First-principles data

compound & symmetry & theory & ΔH$_{f}$ [eV/atom] \\
\hline
Ir$_{2}$Ga$_{2}$Al & Immm, No. 71 & r2SCAN meta-GGA & -0.59 \\
HoTe$_{2}$ & Pnnm, No. 58 & r2SCAN meta-GGA & -1.34 \\
Ca$_{3}$MgO$_{4}$ & Pm-3m, No. 221 & r2SCAN meta-GGA & -3.04 \\
TaV$_{2}$C$_{2}$As$_{2}$ & P-3m1, No. 164 & DFT (PBEsol) & -0.44 \\